HSE06 on r²SCAN geometries gives an In atom (bonded to 5 O; 3.26 Å from the defect) at an O vacancy holding one H (charge +1; as H on metal; the missing O was bonded to 2 In and 1 Ga; nearest metals In at 2.0 Å, In at 2.2 Å, Ga at 2.9 Å, Ga at 3.1 Å and Zn at 3.2 Å) in amorphous InGaZnO4 of low density (5.53 g/cm³) (remark: such values missed their lab check, which had only other elements; a learned potential made the glass) a ¹¹⁵In NQCC (C_Q) of -75 MHz.
HSE06 on r²SCAN geometries gives an In atom (neighbours O at 2.03, 2.06, 2.11, 2.18 and 2.28 Å; nearest metal Ga at 3.30 Å; 2.76 Å from the defect) at interstitial H (charge +1; as a hydroxyl; nearest metals In at 2.7 Å, Ga at 2.7 Å, In at 2.7 Å, In at 2.8 Å and In at 2.9 Å) in amorphous mixed oxide of indium, gallium and zinc in the atomic proportions 4:1:1 (remark: such values missed their lab check, which had only other elements; a learned potential made the glass) a ¹¹⁵In NQCC (C_Q) of 218 MHz and a quadrupole asymmetry parameter η of 0.70.
r²SCAN predicts that an In atom (bonded to 5 O; 2.66 Å from the defect) at an O vacancy holding two H (charge +2; as one H on metal and a hydroxyl; the missing O was bonded to 1 In and 3 Zn; nearest metals Zn at 1.9 Å, Zn at 2.0 Å, Zn at 2.4 Å, In at 2.6 Å and Ga at 3.1 Å) in amorphous mixed oxide of indium, gallium and zinc in the atomic proportions 1:1:4 (remark: such values missed their lab check, which had only other elements; a learned potential made the glass) has a ¹¹⁵In NQCC (C_Q) of 155 MHz and a quadrupole asymmetry parameter η of 0.56.
LAK on r²SCAN geometries gives an In atom (bonded to 5 O; 3.86 Å from the defect) at interstitial H (charge +1; as a hydroxyl; nearest metals In at 2.6 Å, Zn at 2.7 Å, In at 2.7 Å, In at 2.7 Å and In at 2.8 Å) in amorphous In-Ga-Zn oxide (In:Ga:Zn = 2:1:2) (remark: such values missed their lab check, which had only other elements; a learned potential made the glass) a ¹¹⁵In NQCC (C_Q) of 162 MHz.
r²SCAN predicts that an In atom (bonded to 5 O and 1 H; to 6 O without the defect; 1.93 Å from the defect) at interstitial H (charge -1; as H on metal; nearest metals Zn at 1.9 Å, In at 1.9 Å, In at 2.1 Å, In at 3.2 Å and In at 3.3 Å) in amorphous mixed oxide of indium, gallium and zinc in the atomic proportions 2:2:1 (remark: such values missed their lab check, which had only other elements; a learned potential made the glass; usually not the lowest form at this charge) has a ¹¹⁵In NQCC (C_Q) of -144 MHz and a quadrupole asymmetry parameter η of 0.66.
LAK on r²SCAN geometries gives an In atom (bonded to 5 O; 3.27 Å from the defect) at interstitial H (charge -1; as H on metal; nearest metals In at 2.0 Å, In at 2.0 Å, In at 2.5 Å, In at 3.0 Å and Zn at 3.1 Å) in amorphous mixed oxide of indium, gallium and zinc in the atomic proportions 10:1:1 (remark: such values missed their lab check, which had only other elements; a learned potential made the glass; usually not the lowest form at this charge; the sign means little, as η is near 1) a ¹¹⁵In NQCC (C_Q) of 204 MHz.
r²SCAN gives an In atom (bonded to 6 O at 2.13 to 2.38 Å) in amorphous In-Ga-Zn oxide (In:Ga:Zn = 4:2:3) (defect-free, quenched sample 4) (remark: such values missed their lab check, which had only other elements; a learned potential made the glass) a ¹¹⁵In NQCC (C_Q) of 234 MHz and a quadrupole asymmetry parameter η of 0.59.
HSE06 on r²SCAN geometries predicts that an In atom (bonded to 6 O; to 5 O without the defect; 2.72 Å from the defect) at interstitial H (charge -1; as a hydroxyl; nearest metals Zn at 2.4 Å, Zn at 2.4 Å, In at 2.7 Å, In at 2.7 Å and Ga at 2.7 Å) in amorphous mixed oxide of indium, gallium and zinc in the atomic proportions 5:1:3 (remark: such values missed their lab check, which had only other elements; a learned potential made the glass; it may ionize in a larger cell; metals trap two of the electrons, and in HSE06 such forms are almost never as stable as charge +1; the sign means little, as η is near 1) has a ¹¹⁵In NQCC (C_Q) of 205 MHz.
LAK on r²SCAN geometries predicts that an In atom (bonded to 5 O; 3.47 Å from the defect) at an O vacancy (charge 0; the missing O was bonded to 1 In and 3 Ga; nearest metals In at 1.5 Å, Ga at 1.6 Å, Ga at 2.7 Å, Ga at 2.7 Å and Ga at 3.1 Å) in amorphous ternary oxide containing indium and gallium in a mole ratio of 1 to 1 (remark: such values missed their lab check, which had only other elements; a learned potential made the glass; includes a lasting rearrangement of the glass) has a ¹¹⁵In NQCC (C_Q) of -361 MHz.
r²SCAN predicts that an In atom (neighbours O at 2.07, 2.12, 2.15, 2.23 and 2.28 Å; nearest metal In at 3.28 Å; 3.01 Å from the defect) at an O vacancy (charge +2; the missing O was bonded to 3 In and 1 Zn; nearest metals Zn at 1.9 Å, In at 1.9 Å, In at 2.6 Å, In at 2.9 Å and In at 3.0 Å) in amorphous mixed oxide of indium, gallium and zinc in the atomic proportions 3:1:2 (remark: such values missed their lab check, which had only other elements; a learned potential made the glass) has a ¹¹⁵In NQCC (C_Q) of 281 MHz and a quadrupole asymmetry parameter η of 0.36.
HSE06 on r²SCAN geometries gives an In atom (bonded to 5 O; to 6 O without the defect; 2.30 Å from the defect) at an O vacancy (charge +2; the missing O was bonded to 4 In; nearest metals In at 2.3 Å, In at 2.3 Å, In at 2.5 Å, In at 3.0 Å and In at 3.2 Å) in amorphous ternary oxide containing indium and gallium in a mole ratio of 3 to 1 (remark: such values missed their lab check, which had only other elements; a learned potential made the glass; includes a lasting rearrangement of the glass) a ¹¹⁵In NQCC (C_Q) of -113 MHz.
LAK on r²SCAN geometries gives an In atom (neighbours O at 2.04, 2.06, 2.09 and 2.10 Å; nearest metal In at 3.29 Å; 2.84 Å from the defect) at interstitial H (charge +1; as a hydroxyl; nearest metals In at 2.7 Å, In at 2.8 Å, In at 3.1 Å, In at 3.2 Å and In at 3.2 Å) in amorphous form of In2O3 (remark: such values missed their lab check, which had only other elements; a learned potential made the glass; includes a lasting rearrangement of the glass) a ¹¹⁵In NQCC (C_Q) of -226 MHz and a quadrupole asymmetry parameter η of 0.55.
LAK on r²SCAN geometries gives an In atom (bonded to 5 O; 3.73 Å from the defect) at an O vacancy (charge +2; the missing O was bonded to 1 In and 3 Ga; nearest metals In at 2.0 Å, Ga at 2.2 Å, Ga at 2.4 Å, Ga at 2.8 Å and Ga at 3.3 Å) in amorphous ternary oxide containing indium and gallium in a mole ratio of 1 to 5 (remark: such values missed their lab check, which had only other elements; a learned potential made the glass; includes a lasting rearrangement of the glass) a ¹¹⁵In NQCC (C_Q) of 139 MHz.
r²SCAN with semicore states gives an In atom (bonded to 6 O at 2.09 to 2.33 Å) in amorphous ternary oxide containing indium and zinc in a mole ratio of 2 to 1 (non-defective cell, melt-quench realization 2) (remark: such values missed their lab check, which had only other elements; a learned potential made the glass) a ¹¹⁵In NQCC (C_Q) of -139 MHz.
LAK on r²SCAN geometries predicts that an In atom (bonded to 6 O at 2.09 to 2.57 Å) in amorphous mixed oxide of indium, gallium and zinc in the atomic proportions 3:1:1 (non-defective cell, melt-quench realization 3) (remark: such values missed their lab check, which had only other elements; a learned potential made the glass) has a ¹¹⁵In NQCC (C_Q) of 100 MHz.
r²SCAN gives an In atom (bonded to 4 O; 3.20 Å from the defect) at interstitial H (charge +1; as a hydroxyl; nearest metals Zn at 2.5 Å, In at 2.7 Å, In at 2.8 Å, In at 3.2 Å and In at 3.2 Å) in amorphous In-Ga-Zn oxide (In:Ga:Zn = 2:1:1) (remark: such values missed their lab check, which had only other elements; a learned potential made the glass; the sign means little, as η is near 1) a ¹¹⁵In NQCC (C_Q) of 228 MHz and a quadrupole asymmetry parameter η of 0.91.